Calculated properties

With HSE06 on r²SCAN geometries, we obtain for the recoil ejection of H2O from the surface of GaN(0001) with three of every four top Ga atoms bonded to OH and the fourth to H₂O (whole H₂O group kicked along the outward surface normal, 1 O–Ga bond to the surface, group's O atom 0.52 Å below the topmost atom, 1.05 nm² cell, 0 K) (remark: not checked against measurements) a frozen-atom removal energy (to take neutral H2O far away with every atom frozen) of 2.50 eV.
With PBEsol ΔSCF on r²SCAN+rVV10 geometries, we obtain for a C atom (in C4O4W; bonded to O and W, and to Cu of the surface; one of 2 alike) of the adsorbed product of the step W(CO)5* → W(CO)4* + CO* (earlier: W(CO)6 dissociates at its bond to CO) on clean Cu(111) surface (surface concentration Γ = 1.14 nm⁻²) (remark: its lab check passed, but had no case like this; the product may have lower forms) a core-level C 1s binding energy (from the Fermi level, calibrated to one measured line) of 285.60 eV.
With PBEsol on rescaled r²SCAN geometries, we obtain for a single N atom inserted into amorphous Ta₄N (in one cell, at the highest saddle of the easiest endless path, with nearby atoms Ta 2.02, Ta 2.12, Ta 2.15, Ta 2.33, Ta 2.33 Å away, without zero-point energy) (remark: not checked against measurements; exchange with the host's own atoms wasn't searched, and may be easier; for H in metallic glasses such barriers are mostly above the measured ones; a learned potential made the glass) an activation energy of permeation (per atom, from N2 gas) of -0.92 eV and an activation energy of diffusion of 2.10 eV.
Calculations on the reaction HCOOH* → COOH* + H* on Rh(111) precovered with 3.0 PF3 per nm² (1.01 nm² cell) with harmonic transition-state theory on RPBE//rev-vdW-DF2 yield a log10 of the forward rate constant in s⁻¹ (200 °C) of 6.9, a log10 of the forward rate constant in s⁻¹ (300 °C) of 7.9, a log10 of the forward rate constant in s⁻¹ (400 °C) of 8.6 and a log10 of the backward rate constant in s⁻¹ (300 °C, per site at unit coverages) of 3.9.
With LAK on r²SCAN geometries, we obtain for Tl-doped Si₃Ge (P-4m2, 1.5×10²¹ cm⁻³, 4.17% of Si sites substituted) (ordered alloy, periodic neutral dopants, site beside 2 Si and 2 Ge, undoped r2SCAN lattice, site symmetry mm2, no SOC) (remark: the same calculation in HSE06 missed its lab check; another form is close in energy, and other methods may prefer it) an optical effective mass (undoped host with as many holes in rigid bands) of 0.389 m_e and a unscreened plasma energy (undoped host with as many holes in rigid bands) of 2.31 eV.
With HISS, we obtain for O_i in a-In-Ga-O (In:Ga = 1:5) (at a site where it rests at charge 0 as a peroxide ion, with O bonded to Ga at 1.87 Å, Ga at 2.12 Å, and O bonded to Ga at 1.89 Å, Fermi level at the conduction band minimum, against ½O2) (remark: a learned potential made the glass; not checked against measurements, and a related check on crystals missed; one site in one model; includes a lasting rearrangement of the glass) a formation energy (charge -2) of -2.84 eV.
With transition-state theory on HSE06-D3(BJ)//r²SCAN+rVV10, we obtain for the reaction B(C2H5)3(g) + NH2* → NH(B(C2H5)2)* + C2H6(g) (exchange with a surface group; the two bonds swap partners) at a surface Al atom on otherwise uncovered AlN(101̄0) (with H bonded to a neighboring N, cell area 1.23 nm²) (remark: not checked against measurements) a log10 of the rate constant of crossing the barrier in s⁻¹ (from the adsorbed state, 1100 °C) of 6.9, a log10 of the rate constant of crossing the barrier in s⁻¹ (from the adsorbed state, 1350 °C) of 8.0 and a log10 of the rate constant of crossing the barrier in s⁻¹ (from the adsorbed state, 1600 °C) of 8.8.
Calculations on P substituting for Ti in amorphous Ti₃₈B₂₅N₃₇ (site average) with PBEsol on r²SCAN geometries (remark: not checked against measurements; a learned potential made the glass; some hops don't start from their lowest state; sites were chosen for an easy hop of the host's atom) yield a barrier to hop into a neighbouring Ti vacancy of 0.98 eV.
With PBEsol, we obtain for hexagonal Co (cobalt) (space group P6₃/mmc) (one-dimensional strain normal to (0001), laterally clamped) (remark: past the first instability in PBEsol) a stiffness of the softest long-wavelength acoustic wave (at 12% tensile strain) of 39.5 GPa and a stiffness of the softest long-wavelength acoustic wave (at 18% tensile strain) of 17.3 GPa.
Calculations on Cp adsorbed on Si/Ti-terminated Ti5Si3(0001) with rev-vdW-DF2 (remark: the program warned about an electronic state) yield a net Bader charge on the adsorbate of -0.69 e, a work function change on adsorption (one adsorbate per 1.44 nm²) of -0.37 eV and a highest harmonic wavenumber of the adsorbate of 3153 cm-1.
Calculations on Cd on Ti's site in cubic SrTiO3 (space group Pm-3m) (with the pure elements as reservoirs) with rev-vdW-DF2 with HSE06 band edges (remark: not checked against measurements) yield a formation energy with Fermi level in mid gap of 8.56 eV and a most stable charge with Fermi level in mid gap of -2 e.
Calculations on the C11b WSi₂(110)/TaN(111)/C11b WSi₂(110) junction with 7 atomic layers of N-terminated rock-salt TaN (lowest layer named first, shared in-plane supercell holding 3:7:3 surface cells, peak strain 3.4%, angle between close-packed rows across the lower interface 19°, across the upper 19°) with PBEsol with spin–orbit coupling + Landauer transport (remark: the same calculation in r2SCAN missed its lab check on sharp joins of pure metals; an idealized interface; a layer is distorted or partly rebuilt; sensitive to the cell, as the crystal has few channels) yield a specific resistance of 34.9 fΩ m² and a Landauer conductance per area of 0.02366 ×10¹⁵ S/m².
Calculations on a 2-atom Rh cluster on Mo(110), with half a layer of O in threefold hollows (2×1) (lowest form found, including any reaction with the surface) with PBEsol (remark: the same calculation in r2SCAN+rVV10 missed its lab check; may include a change of the surface itself; it reacts with the surface, and a lower structure may well be missing) yield a binding energy per atom against isolated adatoms (positive if bound) of 0.01 eV and an energy per atom relative to the bulk metal of 0.78 eV.
With harmonic transition-state theory on optB88-vdW//rev-vdW-DF2, we obtain for CH₃NH₂_ads → CH₂NH₂_ads + H_ads on aluminum-terminated NiAl(100) (remark: the same calculation in rev-vdW-DF2 missed its lab check on barriers) a log10 of the forward rate constant in s⁻¹ (200 °C) of 0.5, a log10 of the forward rate constant in s⁻¹ (300 °C) of 2.6, a log10 of the forward rate constant in s⁻¹ (400 °C) of 4.0, a log10 of the backward rate constant in s⁻¹ (300 °C, per site at unit coverages) of -3.7 and a log10 of the reaction probability per collision from the gas (300 °C) of -1.8.
With PBE0-D3(BJ)/SMD//B3LYP-D4, we obtain for the aqueous cleavage of the Si-O bond of Si(OH)3-OGe(OH)3 (a cluster model of SiGe's oxide) by HF with H3PO4 (with 3 extra waters treated explicitly, 1 mol L⁻¹ preassembled etchant, via an associative path other than the lowest path identified) (remark: this method missed its lab check) a Gibbs energy barrier at 25 °C (largest rise from the reactants or any minimum reached first) of 59.4 kJ/mol.
Calculations on the reaction HfI4* + SiCl3* → HfI3* + SiCl3I* on Si-terminated HfSi(210) (axes b < c < a) with harmonic transition-state theory on rev-vdW-DF2 (remark: this method missed its lab check on barriers; an adsorbate has partly split; close to its periodic image, so may depend on the cell's size; the barrier may be too low, as DFT didn't follow the whole path; a much lower path may exist) yield a log10 of the backward rate constant in s⁻¹ (300 °C, per site at unit coverages) of 6.1.
Calculations on the aqueous cleavage of the Hf-N bond of HfF3-NH2 (a cluster model of the oxidised surface of a nitride of Hf) by acid hydrolysis with H3O⁺ (3 further explicit waters, etchant at 1 mol/L, hydrolysis) with ωB97M-V/SMD//B3LYP-D4 (remark: this method missed its lab check; includes the metal's uptake of water; the metal may hold too few waters) yield a Gibbs energy of the reactant complex relative to the separated reactants (25 °C) of -168.7 kJ/mol, a Gibbs energy of the transition state relative to the separated reactants (Hf-N breaks and H transfer, 25 °C) of -125.5 kJ/mol and a Gibbs energy of the product complex relative to the separated reactants (25 °C) of -182.8 kJ/mol.
With r²SCAN-D4/SMD//B3LYP-D4, we obtain for the In–O bond-breaking reaction of the In₂O₃ model cluster In(OH)₂(H₂O)-OIn(OH)₂(H₂O) with HO₂⁻ (O–O bond retained) in water (3 additional explicit water molecules, 1 M etchant, pathway in which the metal first binds the incoming group) (remark: this method missed its lab check; includes the metal's uptake of water; the metal may hold too few waters; forms with a further bridge, which can be much lower, were left out) a Gibbs energy of the reactant complex relative to the separated reactants (25 °C) of -91.1 kJ/mol, a Gibbs energy of the first transition state relative to the separated reactants (In-O forms, 25 °C) of -71.5 kJ/mol, a Gibbs energy of the first intermediate relative to the separated reactants (with the bond whole and a new group other than water on the metal, 25 °C) of -80.9 kJ/mol, a Gibbs energy of the third transition state relative to the separated reactants (In-O breaks, 25 °C) of -58.2 kJ/mol and a Gibbs energy of the product complex relative to the separated reactants (25 °C) of -61.8 kJ/mol.
With harmonic transition-state theory on optB88-vdW//rev-vdW-DF2, we obtain for the reaction CH3* → CH2* + H* on Si-terminated tetragonal MoSi2(112) precovered with 6.5 CH3 per nm² (1.24 nm² surface supercell) (remark: the same calculation in rev-vdW-DF2 missed its lab check on clean surfaces' barriers; the surface itself rearranges; the layer rearranges into a higher form than its reference, and a lower one may exist; the layer has a lower arrangement that the search missed; may include a further rebuilding of the surface) a log10 of the forward rate constant in s⁻¹ (200 °C) of 7.6, a log10 of the forward rate constant in s⁻¹ (300 °C) of 8.5 and a log10 of the forward rate constant in s⁻¹ (400 °C) of 9.0.
With LDA, we obtain for planar-constrained hexagonal h-ZnO with 8.33% of the cations replaced by Be (Zn₄₄Be₄O₄₈ SQS supercell, one configuration, coherent with wurtzite (0001) at -2% biaxial strain) (remark: not checked against measurements) a lattice constant a of 3.079 Å and a lattice constant c of 5.333 Å.
With r2SCAN, we obtain for an O atom (bonded to 3 In and 1 Zn at 2.09 to 2.15 Å) in In-Ga-Zn oxide (amorphous, 1:1:2 metal atomic ratio) (defect-free, melt-quenched sample 8) (remark: such values missed their lab check; a learned potential made the glass) a quadrupole coupling C_Q of ¹⁷O of 2.73 MHz and a field-gradient asymmetry η of 0.15.
With HSE06 on r²SCAN geometries, we obtain for Cl-doped wurtzite CdSe (P6₃mc) with Cl on 2.78% of the Se sites (4.9×10²⁰ cm⁻³) (periodic impurity array (q = 0), undoped r2SCAN+rVV10 latt. params., w/o SOC) (remark: this method missed its lab check) an optical effective mass along c (undoped host with as many electrons in rigid bands) of 0.294 m_e and an optical effective mass perpendicular to c (undoped host with as many electrons in rigid bands) of 0.326 m_e.
Calculations on N on O's site in amorphous Ga-Zn oxide (Ga:Zn = 2:1) (at an O site originally bonded to Ga at 1.83 Å, Ga at 1.84 Å, Zn at 2.02 Å) with HISS (remark: a learned potential made the glass; not checked against measurements, and a related check on crystals missed; a single hole may be bound too weakly; one site in one model) yield a transition level below conduction band (+1/0) of 2.45 eV, a transition level below conduction band (0/-1) of 1.00 eV, a transition level above valence band (+1/0) of 1.67 eV and a transition level above valence band (0/-1) of 3.12 eV.
With RPBE ΔSCF on r²SCAN+rVV10 geometries, we obtain for a C atom (bonded to 3 H and Si; one of 3 alike) of intact adsorbed SiMe3(NEt2) on clean W(110) surface (surface concentration Γ = 0.88 nm⁻²) (remark: not checked against measurements) a core-level C 1s binding-energy shift (relative to C bonded to 3 H and Si in gaseous SiMe3(NEt2), after adding the adsorbate-free surface's work function) of -0.69 eV.
Calculations on the reaction Si-Si + CH3OH → Si-OCH3 + H-Si of one molecule with one Si-Si bond in amorphous hydrogenated silicon with 10 at.% hydrogen content (simulated as H₁₂Si₁₀₈) (at one 2.45 Å bond picked for a low transition state, with the attacked Si bonded to 1 H and 3 Si, and the leaving Si to 4 Si at angles of 109°, 119° and 122° to the bond, with the molecule beside it, before it reacts) with r²SCAN+rVV10 (remark: a learned potential made the glass) yield a Bader charge of the attacked Si of 0.48 e, a Bader charge of the leaving Si of 0.02 e, a Bader charge of the molecule's O of -1.19 e and a Bader charge of the transferred H of 0.60 e.
With HSE06, we obtain for the B-Ge pair (BC–GeC) in diamond (carbon) (charge 0, spin 1/2, about C3v symmetry, nucleus: C with 1 B at 1.54 Å and 3 C at 1.54 Å, 1.54 Å from the atom with the most spin, mean of 3 alike) a principal ¹³C hyperfine value (smallest in size) of -4.02 MHz, a principal ¹³C hyperfine value (middle in size) of -4.98 MHz, a principal ¹³C hyperfine value (largest in size) of 10.7 MHz and a core-polarization part of the isotropic ¹³C hyperfine coupling of -4.29 MHz.
With r²SCAN+rVV10, we obtain for adsorbed SiH₃(NiPr₂) on fluorinated bixbyite-phase In₂O₃(111) with a bridging F density of 3.4 nm⁻² (molecular adsorption, coverage 0.56 nm⁻²) (remark: at best metastable, as a reacted form is lower in r2SCAN+rVV10; a bond of the surface opens) a shortest bond from adsorbate Si to surface F of 1.94 Å, a largest change in Si-N bond length on adsorption of 0.081 Å, a largest change in Si-H bond length on adsorption of 0.036 Å and a largest change in C-N bond length on adsorption of 0.014 Å.
Calculations on a Ga-site vacancy close to the Al₂O₃/GaN(0001) interface (depth 0.8 Å in the GaN, Ga-polar (0001) face against Al₂O₃, interface 1) with HSE06 (remark: one site in one model; a metastable level; the defect moves or rebonds away from this site; includes a wider rearrangement of the stack; this method missed its lab check) yield a transition level above valence band of GaN (+2/+1) of 1.95 eV.
Calculations on the migration of the cyclo[C(CH₂)CHCHCHCH] ligand from Ir(cyclo[C(CH₂)CHCHCHCH])(cod)* onto the Ir(100) surface, leaving Ir(cod)* (cod: 1,5-cyclooctadiene) with r²SCAN+rVV10//rev-vdW-DF2 (remark: the same calculation in rev-vdW-DF2 missed its lab check; an adsorbate's ring lies on the surface, and has nearly left its metal) yield an activation barrier from the adsorbed reactant of 0.59 eV.
With r2SCAN, we obtain for Pd diffusing by the vacancy mechanism in cubic Al1 Ir1 (space group Pm3̄m) (replacing aluminum, with an aluminum-site vacancy as its partner) a Bader charge of Pd (at the transition state) of -0.13 e, a magnetic moment of Pd (at the transition state) of 0 μB, a relaxation volume (at the transition state) of 5.1 Å³ and a shortest Pd-Ir distance (at the transition state) of 2.40 Å.
Calculations on a Ga substitutional on Ti (GaTi) in hexagonal Ti₃SiC₂ (titanium silicocarbide) (space group P6₃/mmc) (energetically preferred site among the inequivalent ones) with RPBE on r²SCAN geometries (remark: not checked against measurements) yield a solution energy (against bulk Ga and bulk Ti) of 3.70 eV.
With PBEsol on HSE06 geometries, we obtain for the Ca-Zn pair (CaAl–ZnAl) in alpha-aluminium oxide (charge -1, spin 1/2, about C1 symmetry, nucleus: Al with 6 O at 1.82 to 1.97 Å, 1.97 Å from the atom with the most spin) a quadrupole coupling eQVzz/h of ²⁷Al of 3.67 MHz and a net spin on the atom (in its Voronoi cell) of -0.005 electrons.